DFT results

CuAl4 in R-3m, (10-11) surface, 9.7 Å film by r2SCAN meta-GGA → electron work function 4.21 eV
V4W intermetallic in #166, (10-11) slab, 10.6 Å thick layer by optB86b-vdW → electron work function 3.94 eV
Y4Al2O in I4/mmm, (100) surface, 4.5 Å film by r2SCAN meta-GGA → electron work function 2.70 eV
SrMg2Au intermetallic in #63, (110) slab, 4.1 Å thick layer by BEEF-vdW → electron work function 3.25 eV